Calculated properties

We ran r²SCAN on dimolybdenum carbide (Mo2C) in Pbcn (ζ-Fe2N-type structure (a < c < b), uniaxial tension along [001], other stresses relaxed) (remark: past the first instability in r2SCAN) and found that its transverse strain (perpendicular to the load and to [100], at 15% tensile strain) is -3.2 %, its transverse strain (perpendicular to the load and to [100], at 17.5% tensile strain) is -3.8 %, its transverse strain (perpendicular to the load and to [100], at 20% tensile strain) is -4.1 %, its transverse strain (perpendicular to the load and to [100], at 22.5% tensile strain) is -4.5 %, its transverse strain (perpendicular to the load and to [100], at 25% tensile strain) is -4.7 % and its transverse strain (perpendicular to the load and to [100], at 27.5% tensile strain) is -5.0 %.
We ran r²SCAN on an ordered alloy with B on 1 of 8 In sites in InP in F-43m (neutral In7BP8 cell of symmetry F-43m, in tension along [111], other stresses relaxed) and found that its transverse strain (along [1-10], at 1% tensile strain) is -0.2 %, its transverse strain (along [1-10], at 2.5% tensile strain) is -0.5 %, its transverse strain (along [1-10], at 3.8% tensile strain) is -0.8 %, its transverse strain (along [1-10], at 4.4% tensile strain) is -0.9 % and its transverse strain (along [1-10], at 5% tensile strain) is -1.0 %.
We ran r²SCAN on ruthenium monosilicide (RuSi) in Pm-3m ([111] tensile test at a constant confining pressure of 8 GPa, other stresses relaxed, stress and strain measured from the hydrostatically compressed state) and found that its transverse strain (perpendicular to the load and to [1-10], at 1% tensile strain) is -0.4 %, its transverse strain (perpendicular to the load and to [1-10], at 2.5% tensile strain) is -0.8 %, its transverse strain (perpendicular to the load and to [1-10], at 5% tensile strain) is -1.6 % and its transverse strain (perpendicular to the load and to [1-10], at 7.5% tensile strain) is -2.2 %.
We ran r²SCAN on niobium disilicide (NbSi2) in P6_222 (C40-type structure, tensile axis [10-10], uniaxial stress state) and found that its transverse strain (perpendicular to the load and to [-12-10], at 1% tensile strain) is -0.2 %, its transverse strain (perpendicular to the load and to [-12-10], at 2.5% tensile strain) is -0.4 %, its transverse strain (perpendicular to the load and to [-12-10], at 5% tensile strain) is -0.7 %, its transverse strain (perpendicular to the load and to [-12-10], at 7.5% tensile strain) is -1.0 %, its transverse strain (perpendicular to the load and to [-12-10], at 10% tensile strain) is -1.3 % and its transverse strain (perpendicular to the load and to [-12-10], at 12.5% tensile strain) is -1.7 %.
We ran r²SCAN on ordered Os-for-Cu substitution (1 per 16 Cu sites) in copper (Cu) in Fm-3m (charge-neutral Cu15Os supercell (Im-3m) under uniaxial tensile stress along [110]) (remark: run without spin, though a magnetic state lies lower at the highest stress) and found that its transverse strain (perpendicular to the load and to [001], at 1% tensile strain) is 0.2 %, its transverse strain (perpendicular to the load and to [001], at 2.5% tensile strain) is 0.5 %, its transverse strain (perpendicular to the load and to [001], at 5% tensile strain) is 1.2 %, its transverse strain (perpendicular to the load and to [001], at 6.2% tensile strain) is 1.7 %, its transverse strain (perpendicular to the load and to [001], at 6.7% tensile strain) is 1.9 % and its transverse strain (perpendicular to the load and to [001], at 7.5% tensile strain) is 2.3 %.
When cadmium telluride (CdTe) in F-43m (tensile axis ∥ [211], all other σij = 0) is calculated with r²SCAN, the transverse strain (perpendicular to the load and to [01-1], at 15% tensile strain) is -4.3 %, the transverse strain (perpendicular to the load and to [01-1], at 17.5% tensile strain) is -5.1 %, the transverse strain (perpendicular to the load and to [01-1], at 19% tensile strain) is -5.4 %, the transverse strain (perpendicular to the load and to [01-1], at 20% tensile strain) is -5.7 %, the transverse strain (perpendicular to the load and to [01-1], at 21.2% tensile strain) is -5.9 % and the transverse strain (perpendicular to the load and to [01-1], at 22.5% tensile strain) is -6.0 %.
We ran r²SCAN on gallium nitride (GaN) in F-43m (tensile axis ∥ [100], all other σij = 0) and found that its transverse strain (along [010], at 30% tensile strain) is -5.3 % and its transverse strain (along [010], at 32.5% tensile strain) is -5.4 %.
When indium nitride (InN) in P6_3mc (WZ, [0001] tension, other σij = 0) is calculated with r²SCAN, the transverse strain (along [2-1-10], at 1% tensile strain) is -0.3 %, the transverse strain (along [2-1-10], at 2.5% tensile strain) is -0.6 %, the transverse strain (along [2-1-10], at 5% tensile strain) is -1.2 %, the transverse strain (along [2-1-10], at 7.5% tensile strain) is -1.7 %, the transverse strain (along [2-1-10], at 10% tensile strain) is -2.1 % and the transverse strain (along [2-1-10], at 12.5% tensile strain) is -2.3 %.
When ordered Ga-for-W substitution (1 per 16 W sites) in tungsten (W) in Im-3m (neutral W15Ga supercell, space group Pm-3m, uniaxial tension along [100], transverse stresses relaxed) is calculated with r²SCAN, the transverse strain (perpendicular to the load and to [010], at 15% tensile strain) is -4.8 % and the transverse strain (perpendicular to the load and to [010], at 17.5% tensile strain) is -5.8 %.
We ran r²SCAN on aluminum antimonide (AlSb) in F-43m (tensile axis ∥ [111], all other σij = 0) and found that its transverse strain (along [1-10], at 15% tensile strain) is -1.8 %, its transverse strain (along [1-10], at 17.5% tensile strain) is -1.8 % and its transverse strain (along [1-10], at 20% tensile strain) is -1.8 %.
When ordered Se-for-Ge substitution (1 per 16 Ge sites) in germanium (Ge) in Fd-3m (Ge15Se (F-43m), uncharged cell, stretched in the [111] direction with all other strains free to relax) is calculated with r²SCAN, the transverse strain (perpendicular to the load and to [1-10], at 1% tensile strain) is -0.3 %, the transverse strain (perpendicular to the load and to [1-10], at 2.5% tensile strain) is -0.6 %, the transverse strain (perpendicular to the load and to [1-10], at 5% tensile strain) is -1.1 %, the transverse strain (perpendicular to the load and to [1-10], at 7.5% tensile strain) is -1.6 %, the transverse strain (perpendicular to the load and to [1-10], at 10% tensile strain) is -1.9 % and the transverse strain (perpendicular to the load and to [1-10], at 12.5% tensile strain) is -2.1 %.
We ran r²SCAN on CuPd in Pm-3m (tensile axis ∥ [100], all other σij = 0) (remark: past the first instability in r2SCAN) and found that its transverse strain (perpendicular to the load and to [010], at 7.5% tensile strain) is -3.3 %, its transverse strain (perpendicular to the load and to [010], at 8.8% tensile strain) is -3.9 % and its transverse strain (perpendicular to the load and to [010], at 10% tensile strain) is -4.4 %.
We ran r²SCAN on nickel disilicide (NiSi2) in Fm-3m (cubic fluorite phase, [100] tensile loading, zero lateral and shear stresses) (remark: past the first instability in r2SCAN) and found that its transverse strain (perpendicular to the load and to [010], at 40% tensile strain) is -9.3 %, its transverse strain (perpendicular to the load and to [010], at 42.5% tensile strain) is -9.6 %, its transverse strain (perpendicular to the load and to [010], at 45% tensile strain) is -9.9 %, its transverse strain (perpendicular to the load and to [010], at 47.5% tensile strain) is -10.1 %, its transverse strain (perpendicular to the load and to [010], at 50% tensile strain) is -10.3 % and its transverse strain (perpendicular to the load and to [010], at 52.5% tensile strain) is -10.5 %.
When ZrB2 in P6/mmm (AlB2-type structure, in tension along [10-10], other stresses relaxed) is calculated with r²SCAN, the transverse strain (along [-12-10], at 1% tensile strain) is 0.0 %, the transverse strain (along [-12-10], at 2.5% tensile strain) is -0.1 %, the transverse strain (along [-12-10], at 5% tensile strain) is -0.2 %, the transverse strain (along [-12-10], at 7.5% tensile strain) is -0.5 %, the transverse strain (along [-12-10], at 8.8% tensile strain) is -0.6 % and the transverse strain (along [-12-10], at 10% tensile strain) is -0.8 %.
We ran r²SCAN on GaSb in F-43m (under a constant hydrostatic tension of 2 GPa, in tension along [111], other stresses relaxed, stress and strain counted from the hydrostatic state) and found that its transverse strain (along [1-10], at 1% tensile strain) is -0.1 %, its transverse strain (along [1-10], at 2.5% tensile strain) is -0.3 %, its transverse strain (along [1-10], at 5% tensile strain) is -0.6 %, its transverse strain (along [1-10], at 7.5% tensile strain) is -0.7 %, its transverse strain (along [1-10], at 10% tensile strain) is -0.9 % and its transverse strain (along [1-10], at 12.5% tensile strain) is -0.9 %.
We ran r²SCAN on disilicon dinitride oxide (Si2N2O) in Cmc2_1 (sinoite-type, axes ordered c < b < a, [001] uniaxial tension, transverse and shear stresses relaxed) and found that its transverse strain (perpendicular to the load and to [100], at 15% tensile strain) is -0.2 %, its transverse strain (perpendicular to the load and to [100], at 17.5% tensile strain) is 0.0 %, its transverse strain (perpendicular to the load and to [100], at 20% tensile strain) is 0.2 %, its transverse strain (perpendicular to the load and to [100], at 22.5% tensile strain) is 0.4 % and its transverse strain (perpendicular to the load and to [100], at 25% tensile strain) is 0.7 %.